With r2SCAN+rVV10, we obtain for the palladium(111)/zinc tungstate (010) interface (remark: this method failed a lab check: a work of adhesion's change between two substrates) a work of separation of 1.01 J/m², an interfacial work of adhesion (bounded above by 2γ of the metal) of 1.01 J/m² and a contact angle (CA) of 118 deg. Calculations on the rhodium(111)/tetragonal zirconia-type hafnium oxide (001) interface with r2SCAN+rVV10 with HSE06 band edges yield a φBn of 2.42 eV. Calculations on an osmium gate electrode on amorphous hafnium oxide with r2SCAN (remark: a learned potential made the glass; this method failed a lab check: effective work function on HfO₂) yield an effective work function of 4.402 eV. With r2SCAN+rVV10 with HSE06 band edges, we obtain for a ZrW2(111) contact to rhombohedral indium monoselenide (0001) (remark: this method failed a lab check: a barrier's change between two metals on one substrate) a φBn of 0.66 eV and a φBp of 0.47 eV. Calculations on the t-ZrO2(101)/aluminum(111) interface with r2SCAN+rVV10 (remark: it rests on a soft mode; an idealized interface; this method failed its lab check) yield an inverse areal capacitance of the interface with ions free to relax of -0.4 m²/F and an EOT increase with ions allowed to relax of -0.1 Å. With r2SCAN, we obtain for the ScGa2/InGaAs2(001) metal-semiconductor junction an interfacial energy of 0.29 J/m². With r2SCAN+rVV10, we obtain for the beryllium(0001)/magnesium fluoride (101) interface (remark: this method failed a lab check: a work of adhesion's change between two substrates) a work of separation of 0.34 J/m², an interfacial work of adhesion (bounded above by 2γ of the metal) of 0.34 J/m² and a contact angle (CA) of 146 deg. Calculations on the tin(100)/corundum-type alumina(11−20) interface with r2SCAN+rVV10 yield a vertical distance across the interface of 2.54 Å. Calculations on the PtPb4/4H-SiC(000-1) metal-semiconductor junction with r2SCAN with HSE06 band edges (remark: this method failed its lab check) yield a φBn of 1.47 eV and a φBp of 1.67 eV. Calculations on Pna21 CdP2(100) on F-43m CdS(110) with r2SCAN+rVV10 with HSE06 band edges yield a valence band offset Ev(film) − Ev(substrate) of 0.99 eV and a conduction band offset Ec(film) − Ec(substrate) of 0.99 eV. With r2SCAN, we obtain for amorphous SiO2/largely crystalline HfO2 with an oxide layer of 75% Ta and 25% Al (remark: a learned potential made the glass) a threshold voltage shift ΔVth of 0.017 V, a thickness increment Δt of 2.984 Å and an energy per cation with respect to the bulk crystalline oxide of 0.261 eV. With r2SCAN+rVV10, we obtain for the AlInP2(100) [zincblende (110)]/Sb2Te2Se(0001) interface a work of separation of 0.26 J/m², a shortest nearest-neighbour distance across the interface of 3.21 Å and an interface dipole of 0.35 eV. With HSE06, we obtain for magnesium substituted for gallium at the interface of InAs grown on GaSb(001) (1.33×10¹⁴ per cm²) an E_seg (relative to bulk GaSb) of -0.05 eV. With r2SCAN+rVV10, we obtain for Fd-3m La2Hf2O7(110) on Fm-3m Pd(110) (remark: this method missed its lab check) a static dielectric constant κ of the film's parent bulk crystal perpendicular to the interface of 24.9 and a surface-normal component of the film material's bulk electronic dielectric tensor of 4.33. Calculations on the interface of aluminum arsenide with In0.4375Ga0.5625P on a (001) GaAs substrate with HSE06 with spin–orbit coupling yield a conduction band offset Ec(second layer) − Ec(first layer) of 0.077 eV, a valence band offset Ev(first layer) − Ev(second layer) of -0.093 eV, a calculated energy gap of the first layer of 1.971 eV and a calculated energy gap of the second layer of 1.955 eV. Calculations on the zirconium carbide (100)/cubic cadmium selenide (110) interface with r2SCAN+rVV10 (remark: this method failed a lab check: work of separation) yield a work of separation of 0.59 J/m². With r2SCAN with HSE06 band edges, we obtain for the ditungsten boride/6H-SiC(000-1) metal-semiconductor junction (remark: this method failed its lab check) a φBn of 1.11 eV and a φBp of 1.80 eV. With r2SCAN+rVV10 with HSE06 band edges, we obtain for a molybdenum diselenide (0001)/gallium arsenide (110) junction a valence band offset Ev(film) − Ev(substrate) of -0.07 eV and a conduction band offset Ec(film) − Ec(substrate) of 0.02 eV. Calculations on the cubic zinc sulfide (110)/zinc germanium phosphide (110) interface with r2SCAN+rVV10 yield a work of separation of 1.56 J/m², a smallest atom-to-atom distance between the two slabs of 2.30 Å and an interface dipole of -0.16 eV. With r2SCAN+rVV10, we obtain for the Ti2AlC(0001)/copper germanium selenide (010) interface a shortest nearest-neighbour distance across the interface of 2.46 Å and an interface dipole of 0.13 eV. Calculations on the cobalt monosilicide (111)/SmSI(0001) interface with r2SCAN+rVV10 yield a shortest nearest-neighbour distance across the interface of 2.64 Å and an interface dipole of 1.14 eV. Calculations on the palladium(111)/ditungsten carbide (111) interface with r2SCAN+rVV10 yield a work of separation of 3.98 J/m², an interfacial work of adhesion (bounded above by 2γ of the metal) of 3.78 J/m², a contact angle (CA) of 0 deg and a vertical distance across the interface of 1.66 Å. Calculations on Ag(111) on HfSiO4(101) (zircon structure) with r2SCAN+rVV10 yield a vertical distance across the interface of 2.45 Å. With r2SCAN+rVV10, we obtain for the scandium monogermanide (111)/Ta4N5(100) interface a work of separation of 2.25 J/m², a shortest nearest-neighbour distance across the interface of 2.12 Å and a contact potential difference (CPD) of 0.65 eV.